With PBE0-D3(BJ)/SMD//B3LYP-D4, we obtain for the breaking of the Si-N bond by HF<sub>2</sub>⁻(aq) in SiN_x modeled as the cluster Si(NHSiH<sub>3</sub>)F<sub>2</sub>-NHSiH<sub>3</sub> (microsolvated by 3 extra waters, 1 mol/L etchant, associative route) (remark: this method missed its lab check) a ΔG(TS3, Si–O formation) vs. separated reactants at 25 °C of 34.1 kJ mol⁻¹, a G<sub>rel</sub> of the 4th intermediate (adduct, 25 °C, separated reactants as reference) of 13.4 kJ mol⁻¹ and a ΔG(separated reactants → TS4) at 25 °C (H transfer with Si–N bond breaking) of 18.1 kJ mol⁻¹.
Calculations on gaseous AlMeBr (name: bromo(methyl)aluminium) with binary-encounter-Bethe (BEB) theory on G0W0 levels//ωB97X-D3(BJ) (remark: not checked against measurements) yield a total EI cross section (10 eV) of 0.333 Å², a total EI cross section (12 eV) of 1.06 Å², a total EI cross section (15 eV) of 2.82 Å², a total EI cross section (20 eV) of 5.71 Å², a total EI cross section (30 eV) of 9.07 Å² and a total EI cross section (50 eV) of 11.1 Å².
Calculations on the band of the antisymmetric N-H stretch of hydrogen-bonded NH2 bonded to Si (mixed with the antisymmetric N-H stretch of weakly hydrogen-bonded NH2 bonded to Si; one mode per cell) at the reacting site after the step Ru(dmbd)(CO)3 → Ru(dmbd)(CO)2* + CO (dmbd = 2,3-dimethylbutadiene) on β-Si3N4(0001) with 6.0 NH2 and 6.0 NH per nm² (1.5 nm² cell) with PBEsol (remark: the product may have lower forms) yield a ⟨d⟩ of the stretching bonds of 1.021 Å.
Calculations on the reaction Ir(C2H4)2(Cp)* → Ir(C2H4)(Cp)* + C2H4* on Ir(111) precovered with 1.9 (Cp) per nm² (slab cell with a surface area of 1.61 nm²) with harmonic transition-state theory on r²SCAN+rVV10//rev-vdW-DF2 (remark: the same calculation in rev-vdW-DF2 missed its lab check on clean surfaces' barriers; the layer has a lower arrangement that the search missed; the barrier may be too high, as the path starts above the reactants' lowest state; may be too fast, as any rise to the separated fragments isn't counted) yield a log10 of the forward rate constant in s⁻¹ at 200 °C of -1.5, a log10 of the forward rate constant in s⁻¹ at 300 °C of 1.0, a log10 of the forward rate constant in s⁻¹ at 400 °C of 2.8 and a log10(reaction probability per collision from the gas) at 300 °C, site blocking by the layer ignored of -5.9.
With optB86b-vdW on r²SCAN geometries, we obtain for the point defect Sb<sub>i</sub> in RuSi (Pm-3m, cubic) (remark: not checked against measurements; it pushes an atom of Si off its site) a solution energy of Sb relative to bulk Sb of 8.49 eV.
Calculations on Y in place of Hf at the 180° domain wall on (010) in polar orthorhombic (Pca21) Hf0.5Zr0.5O2 (with the tetragonal pattern kept and the polar layers in register, cations ordered in planes that alternate along c, at -1% biaxial strain across the polar axis, charge -1, defect at (0, 0, 0) of the non-polar parent's cell, one defect per 53 Å² of wall) with r²SCAN on r²SCAN+rVV10 geometries (remark: not checked against measurements; the wall slides freely from some places; the wall is held partway through a step, so it depends on the defects' spacing; uncorrected for its images' field, which can attract the wall) yield a binding energy of the defect to the domain wall, positive for attraction of 0.175 eV.
With r²SCAN-D4/SMD//B3LYP-D4 with no outer waters and a literature proton hydration energy, we obtain for the [Ni(NH<sub>3</sub>)<sub>3</sub>(H<sub>2</sub>O)<sub>3</sub>]³⁺/[Ni(NH<sub>3</sub>)<sub>3</sub>(H<sub>2</sub>O)<sub>3</sub>]²⁺ redox couple in water (remark: the same calculation in ωB97M-V/SMD missed its lab check; the method's mean absolute error on like measurements is 0.26 V) a standard electrode potential vs SHE of 1.74 V.
With r2SCAN, we obtain for an O dangling bond (backed by one Si) near the interface of SiO2 on the polar faces of 4H-SiC (3.3 Å into the amorphous SiO2 from interface 1, the Si face, (0001), of 4H-SiC against SiO2, total charge +1, reaction: among the atoms of O-H + H on an anion, a step that breaks Si-C, O-H and O-H and forms C-H and O-H) (remark: one path at one site in one model; a more direct path may be much lower; an end point may not be fully relaxed; more than one step, with one saddle converged; the path dips below its end; only H's modes are counted; the same calculation in HSE06 missed its lab check) a ΔZPE of the forward barrier for H of -0.155 eV, a ZPE correction to E<sub>a</sub>,fwd with D in place of H of -0.110 eV, a change in reverse barrier height due to zero-point energy, H case of -0.159 eV, a zero-point energy correction to the reverse barrier for deuterium of -0.113 eV, a reaction ZPE change, products minus reactants, with ¹H of 0.004 eV and a ZPE(final state) − ZPE(initial state), D isotope of 0.003 eV.
Calculations on the Sn_6 cluster on a 1T-PtSe<sub>2</sub> monolayer (lowest-energy structure found, unreacted with the surface) with r²SCAN+rVV10 (remark: this method missed its lab check) yield an E<sub>b</sub>/n relative to isolated adatoms (positive = attractive) of 1.19 eV, an E<sub>detach</sub> (one atom to an isolated adatom) of 1.73 eV, an average energy per atom needed to remove all atoms of the cluster from the surface to vacuum as free atoms of 2.83 eV, a dissociation energy into adsorbed 4-atom and 2-atom clusters of 2.11 eV and a dissociation energy into adsorbed 3-atom and 3-atom clusters of 1.95 eV.
With r2SCAN, we obtain for Mg on Hf's site next to Ti on Hf's site in monoclinic HfO2 (P21/c) (net spin 0 μB at charge 0 and 1 μB at charge -1, in a metastable form at charge -1) (remark: one charge is never the lowest (negative U)) a mass-weighted displacement ΔQ between charge states 0 and -1 of 6.14 amu^½ Å and a maximum atomic displacement between charge states 0 and -1 of 1.07 Å.
With r2SCAN, we obtain for a Ga atom (bonded to 4 O; 4.00 Å from the defect) at an O vacancy holding one H (charge -1; as H on metal; the missing O was bonded to 3 Ga and 1 Zn; nearest metals Ga at 1.5 Å, Ga at 1.8 Å, Zn at 2.2 Å, Ga at 2.4 Å and Zn at 3.4 Å) in amorphous In-Ga-Zn oxide (In:Ga:Zn = 1:4:1) (remark: not checked against measurements; a learned potential made the glass; it may ionize in a larger cell; metals trap two of the electrons, and in HSE06 such forms are almost never as stable as charge +1; without the cell's charged background, about 0.2 eV higher per unit of positive charge; with the core hole its sign may differ) an initial-state contribution to the Ga 1s binding energy shift from the average over Ga atoms in the defect-free film of 0.37 eV and an initial-state Ga 1s core-level shift (CLS) from the same atom's binding energy in the pristine structure of 0.05 eV.
Calculations on layered h-Al<sub>0.67</sub>Sc<sub>0.33</sub>N (constrained flat) doped with 8.33 cat.% Zn and with O on 8.33% of the anion sites (fully relaxed, single Al<sub>28</sub>Sc<sub>16</sub>Zn<sub>4</sub>N<sub>44</sub>O<sub>4</sub> SQS) with HSE06 on r²SCAN+rVV10 geometries (remark: not checked against measurements) yield an energy relative to the wurtzite-type (B4) structure of 86.1 meV per formula unit.
Calculations on HCHO(a) → CH<sub>2</sub>(a) + O(a) on the Rh(111) surface with a preadsorbed fluorine density of 11.9 atoms/nm² (slab cell with a surface area of 1.01 nm²) with RPBE//rev-vdW-DF2 (remark: not checked against measurements) yield a reaction energy at infinite separation of the adsorbed species of 1.30 eV.
With r²SCAN on HSE06 geometries, we obtain for the Au<sub>Si</sub>-S<sub>Si</sub> associate in diamond cubic Si (charge +1, spin 1, about C3v symmetry, nucleus: Si with 3 Si at 2.33 to 2.34 Å and 1 Au at 2.40 Å, 2.4 Å from the atom with the most spin, mean of 3 alike) (remark: the ground state is unsure; the isotropic part lacks core polarization) a ²⁹Si isotropic hyperfine coupling constant of -50.3 MHz and a ²⁹Si anisotropic HFCC A<sub>aniso</sub> (A∥ = A<sub>iso</sub> + 2A_aniso) of -14.4 MHz.
Calculations on Ar trapped at a vacancy of Al in RhAl (Pm-3m) (Ar next to 8 Rh and 6 Al) with PBEsol on rescaled r²SCAN geometries (remark: not checked against measurements; the small cell strains the interstitial, raising its energy) yield an interstitial Ar–vacancy binding energy without zero-point correction (positive = attractive) of 6.96 eV and an E<sub>b</sub>(Ar–vacancy) for interstitial Ar (positive = bound, incl. r²SCAN ZPE) of 6.97 eV.
With HSE06, we obtain for the Al<sub>Zr</sub>-N<sub>O</sub> associate in HfZrO<sub>4</sub> (Pc, monoclinic) (polar orthorhombic phase, Hf and Zr in alternate (001) planes, charge -1, spin 1/2, on the O site with 1 Hf and 2 Zr at a mean 2.11 Å, about C1 symmetry, nucleus: O with 1 Al at 2.01 Å, 1 Zr at 2.01 Å and 1 Hf at 2.12 Å, 2.64 Å from the atom with the most spin) an a<sub>iso</sub>(¹⁷O) of -7.44 MHz, a ¹⁷O dipolar hyperfine coupling T (A∥ = a<sub>iso</sub> + 2T) of -3.95 MHz, a ¹⁷O quadrupole coupling constant of -1.61 MHz, an EFG asymmetry (V<sub>xx</sub> − V<sub>yy</sub>)/V<sub>zz</sub> of 0.88, a Voronoi spin population of the atom of 0.021 electrons and a spin-up minus spin-down s occupation in the atom's PAW sphere of 0.001 electrons.
Calculations on the protonolysis channel of the gas-phase IrCl3 + HN(CH3)2 reaction leading to Ir(N(CH3)2)Cl2 + HCl with r²SCAN-D4//ωB97X-D3(BJ) (remark: the same calculation in ωB97M-V missed its lab check on transition metals' reaction enthalpies; strong spin-orbit coupling is left out) yield an enthalpy of reaction at 298 K of -61.1 kJ mol⁻¹.
Calculations on an In atom (bonded to 6 O; to 5 O without the defect; 3.76 Å from the defect) at interstitial H (charge -1; as a hydroxyl; nearest metals Ga at 2.4 Å, In at 2.8 Å, Zn at 2.9 Å, Zn at 3.0 Å and Ga at 3.6 Å) in non-crystalline In–Ga–Zn oxide with [In]:[Ga]:[Zn] = 3:2:1 with r2SCAN (remark: not checked against measurements; a learned potential made the glass; it may ionize in a larger cell; metals trap two of the electrons, and in HSE06 such forms are almost never as stable as charge +1; includes a lasting rearrangement of the glass; without the cell's charged background, about 0.2 eV higher per unit of positive charge; with the core hole its sign may differ) yield an initial-state contribution to the In 1s binding energy shift from the average over In atoms in the defect-free film of -0.30 eV and an initial-state In 1s core-level shift (CLS) from the same atom's binding energy in the pristine structure of -0.07 eV.
Calculations on the reaction Ge-O + NH3 → Ge-NH2 + H-O of one molecule with one Ge-O bond in GeO<sub>2</sub> (amorphous) (for one 1.77 Å Ge–O bond chosen for its low-energy transition state, attacked Ge coordinated by 4 O, leaving O by 2 Ge, Ge–O–Ge angle 114°) with PBE0-D3(BJ) on r²SCAN+rVV10 geometries (remark: not checked against measurements; a learned potential made the glass) yield a ΔE(free molecule + empty glass → pre-reaction complex) of -0.58 eV.
Calculations on the etch step *RuF3 + *F → RuF4(g) (the Ru is an adatom, and takes F from the terrace) on F-covered RuAl(110) (4.0 F/nm² on the terrace) (1.00 nm² slab cell) with r²SCAN+rVV10 (remark: r2SCAN+rVV10's magnetism here may be an artefact; the open-shell product is less sure) yield a zero-point correction to the reaction energy to the separated products of -0.05 eV.
Calculations on P substituting for Co at the coincidence interface of Si-terminated CoSi2(111) with N-terminated wurtzite AlN(000-1) (one impurity atom per 1.10 nm², near-coincidence match of 9:13 surface cells, in-plane rotation 13.9°, misfit accommodated by straining AlN 0.7% and 0.7%) with PBEsol (remark: not checked against measurements; an idealized interface, with no sites tried inside the AlN) yield a ΔE<sub>seg</sub> for the lowest-energy segregation site, bulk CoSi<sub>2</sub> substitutional reference (negative = attractive) of -0.21 eV.
With ωB97M-V/SMD//B3LYP-D4, we obtain for the Si-O bond cleavage of cluster Si(CH<sub>2</sub>OH)(OH)<sub>2</sub>-OSiH<sub>3</sub> (modelling a low-k film or a silane monolayer) by aqueous F⁻ (microsolvated by 3 extra waters, 1 mol/L etchant, associative route) (remark: this method missed its lab check; the change with temperature is unreliable) an overall free-energy barrier ΔG‡ (80 °C, largest climb from the reactants or any earlier minimum) of 67.7 kJ mol⁻¹ and a log10 of the Eyring rate constant per bond (s⁻¹) at 80 °C and 1 M etchant of 2.9.
Calculations on an H atom (neighbours Ga at 1.62 Å (which has 3 O), Zn at 1.77 Å (3 O); nearest O at 2.79 and 2.83 Å) at an O vacancy holding one H (charge +1; as H on metal; the missing O was bonded to 1 In, 1 Ga and 1 Zn; nearest metals Ga at 1.9 Å, Zn at 2.2 Å, Zn at 2.7 Å, In at 3.0 Å and Ga at 3.7 Å) in non-crystalline In–Ga–Zn oxide with [In]:[Ga]:[Zn] = 2:1:2 with HSE06 on r²SCAN geometries (remark: such values missed their lab check, which had only other elements; a learned potential made the glass) yield a nuclear quadrupole coupling constant C_Q of ²H of 0.080 MHz and an electric-field-gradient (EFG) asymmetry η of 0.23.
Calculations on solid Mo(C4H7)(C5H5)(CO)2 (C4H7 has SMILES C=C([CH2-])C) (molecular crystal, P21/c symmetry, primitive-cell Z = 4, hypothetical structure with the Cr analogue as template) with r²SCAN+rVV10//rev-vdW-DF2 (remark: the same calculation in rev-vdW-DF2 missed its lab check on differences between like compounds) yield a subl. enthalpy (298 K) of 101.3 kJ mol⁻¹.
With r²SCAN + T-matrix and Boltzmann transport, we obtain for the point defect Mo<sub>Si</sub> in 4H-SiC (4H phase, 1×10²⁰ defects/cm³ on Si k sites, +1 charge state, spin moment 1 μ<sub>B</sub> each, excluding scattering by free carriers) (remark: this method missed its lab check on dopants that give free carriers; leaves out scattering by the defect's spin or reorientation; rough, as its electronic state depends on the k-points) an average defect scattering rate of 2 THz phonons from mass contrast alone of 0.50 ns⁻¹, an average defect scattering rate of 3 THz phonons from mass contrast alone of 3.5 ns⁻¹, an average defect scattering rate of 4 THz phonons from mass contrast alone of 19 ns⁻¹, an average defect scattering rate of 6 THz phonons from mass contrast alone of 330 ns⁻¹, an average defect scattering rate of 8 THz phonons from mass contrast alone of 92 ns⁻¹ and an average defect scattering rate of 12 THz phonons from mass contrast alone of 60 ns⁻¹.
With PBEsol on r²SCAN geometries, we obtain for dissolved Y in Al3Sc (Pm-3m) (rich limits set by the pure elements or spontaneous vacancies, ignoring other compounds) (remark: the same calculation in r2SCAN missed its lab check; this route is in doubt) an activation energy for Al-vacancy-mediated diffusion at equilibrium under Al-rich conditions, referenced to the most stable site of 5.84 eV and an equilibrium activation energy for diffusion by the Al vacancy mechanism, relative to its most stable site (Sc-rich limit) of 2.69 eV.
Calculations on Nb_5 on β-Mo<sub>2</sub>N-structured tetragonal W<sub>2</sub>N(001), bare surface (unreacted adsorbed state) with r²SCAN+rVV10 (remark: this method missed its lab check; rests on an intact structure that is metastable against reacting with the surface; the program warned about an electronic state; the slab's magnetism may be an artefact; the surface is metastable, as it has a lower form) yield an energy of the non-flat (heaped or upright) geometry referenced to the flat-lying geometry of 0.27 eV.
Calculations on the band of the O-H stretch of hydrogen-bonded OH bonded to In and Si (one mode per cell) at the reacting site after the step In-O-H* + HfCl4 → In-O-HfCl3* + HCl (earlier: InMe3 binds at O-H and loses Me as CH4, then H2O replaces the grafted group's Me with OH, releasing CH4 (twice)) on α-cristobalite SiO<sub>2</sub>(101) with a single-silanol density of 4.9 nm⁻² (1.6 nm² per periodic cell) with r²SCAN+rVV10 (remark: such values missed their lab check in r2SCAN+rVV10; the product may have lower forms; rough for a hydrogen-bonded group) yield an anharmonicity-corrected wavenumber (Morse model) of 2986 1/cm.
With LAK with a full core hole on r²SCAN geometries, we obtain for an O atom (neighbours Zn at 1.83 Å (which has 4 O), Zn at 1.89 Å (4 O), Zn at 1.95 Å (4 O), Zn at 2.13 Å (5 O)) in amorphous In-Zn-O with In:Zn = 1:2 (defect-free, melt-quenched sample 6, broadened by 1 eV, energy scale aligned to the experimental peak of ZnO) (remark: not checked against measurements; a learned potential made the glass) a maximum cross-section σ<sub>max</sub> of the 1st of 4 O K-edge absorption peaks of 1.08 Mb, an oxygen K-edge photoabsorption cross section at peak 2 of 4 of 0.90 Mb, an absolute height of the 3rd of 4 oxygen K-edge absorption peaks of 0.44 Mb and an O K-edge XAS intensity at the top of peak 4 of 4 (as a cross section) of 0.47 Mb.
Calculations on the reaction Ni(Cp)* + H* → Ni* + CpH* on Al-terminated Ni2Al3(10-11) with optB88-vdW//rev-vdW-DF2 (remark: this method puts whole depositions too far uphill) yield a reaction energy at infinite separation of the adsorbed species of 0.78 eV.
Calculations on a near-interface In vacancy at Al<sub>2</sub>O<sub>3</sub> on In-terminated InP(001) (3.5 Å from interface 1 toward the InP bulk, top cation-terminated (001) InP/Al<sub>2</sub>O<sub>3</sub> boundary, bonds to 4 P) with HISS (remark: one site in one model; shallow levels aren't counted; the defect moves or rebonds away from this site) yield a most stable defect charge state with the Fermi energy at the valence-band maximum of InP of 1 e and a stable charge state at the CBM of InP of -3 e.
With r2SCAN, we obtain for HfO<sub>2</sub> in the tetragonal P42/nmc structure with Y replacing 6.25% of the cations, charge-balanced by vacancies on 1.56% of the O sites (in-plane cell vectors of the polar phase's (111) plane scaled by -2% biaxial strain, own orientation of lowest energy, one special quasi-random Hf<sub>30</sub>Y<sub>2</sub>O<sub>63</sub> cell) (remark: the same calculation in r2SCAN+rVV10 missed its lab check; the tetragonal cell is distorted, and is tetragonal only on average) a total energy relative to the ferroelectric orthorhombic (Pca2_1) film of 18.3 meV per formula unit.